{"formula": "wurtzite Zn0.67Mg0.33O with Sr on 16.7% of the cation sites", "case": "stress-free, one quasi-random Zn24Mg16Sr8O48 cell", "xc": "r2SCAN+rVV10", "mean Z*_⊥(O), perpendicular to c [e]": -2.01, "mean transverse (Born) effective charge Z*_T of O for displacement and polarization along c [e]": -2.07}
{"formula": "cation-deficient wurtzite Zn0.67Mg0.33O with 4.17% of cation sites vacant to compensate Ge on 4.17% of cation sites", "case": "σ = 0, single SQS configuration, Zn28Mg16Ge2O48", "xc": "r2SCAN+rVV10", "mean Z*_⊥(O), perpendicular to c [e]": -1.93, "mean transverse (Born) effective charge Z*_T of O for displacement and polarization along c [e]": -1.99}